Within rev-vdW-DF2, adsorbed cyclo-C(CH2CH3)(O)CCHCHCHCH on the (321) surface of molybdenum is found to have a shortest O-Mo distance (adsorbate O, surface Mo) of 2.09 angstrom, a shortest C-Mo distance (adsorbate C, surface Mo) of 2.29 angstrom, a r_max(C–C), adsorbate-internal bonds of 1.54 angstrom and an internal C-O bond length of the adsorbate of 1.46 angstrom. MeOH adsorbed on bare β-Mo2N(001) (non-dissociative adsorption, θ = 0.69 nm⁻²) was studied in r2SCAN+rVV10 (remark: the surface is metastable, as it has a lower form), where its shortest adsorbate–surface O–Mo distance equals 2.25 angstrom, its maximum change in C–O bond length upon adsorption equals 0.020 angstrom, its maximum change in O–H bond length upon adsorption equals 0.007 angstrom and its maximum change in C–H bond length upon adsorption equals -0.005 angstrom.